- Cl adatom on F-terminated Si(100)-(2×1) (one F per dimer atom), θ = 0.85 nm⁻²: r²SCAN+rVV10 (remark: a bond of the surface opens) shortest bond from adsorbate Cl to surface Si 2.05 Å
- Cl₂ adsorbate on a clean CoSi₂(111) substrate ending in a Si/Co/Si trilayer, coverage 0.91 per nm², reacted: split into 2 × Cl (on Co and Si), 1 Cl-Cl bond opened: RPBE shortest bond from adsorbate Cl to surface Si 2.19 Å